Task: estimate the PW91 result for Al2GaYN4 (P3m1) (fixed ScGaAl2N4 cell).
Answer: hole mass (harmonic mean over directions) 0.803 m_e

Task: estimate the r2SCAN+D3(BJ) result for MoTe4Br (P-1) (pressurized to 4 GPa).
Answer: hole mass (harmonic mean over directions) 0.570 m_e

Task: estimate the DFT (PBE) result for AlGa5N6 (P31m) (uniaxial [11-20] strain of +2%, laterally clamped).
Answer: hole mass (harmonic mean over directions) 0.434 m_e, energy relative to the unstrained cell 4.538 meV/atom and uniaxial stress, positive in tension 6.384 GPa

Task: estimate the PW91 result for MoW3O12 (I4mm) (remark: doubtful: the gap is so narrow that the bands may be inverted).
Answer: hole mass (harmonic mean over directions) 1.621 m_e

Task: estimate the DFT (r2SCAN) result for Li4SrSe2Br2 (P4/mmm).
Answer: hole mass (harmonic mean over directions) 0.899 m_e

Q: What does DFT (PBE) give for GeSi11 (Cm) (fixed SnSi11 cell)?
A: The hole mass (harmonic mean over directions) is 0.197 m_e.

Task: estimate the DFT (PBE) result for Ba2ZrTiO6 (P4mm) (-3.6% biaxial strain in the (001) plane) (remark: doubtful).
Answer: hole mass (harmonic mean over directions) 1.562 m_e

Q: What does DFT (r2SCAN) give for Sc2O3 (R3m) (uniaxial [11-20] strain of +2.4%, laterally clamped)?
A: The hole mass (harmonic mean over directions) is 1.010 m_e.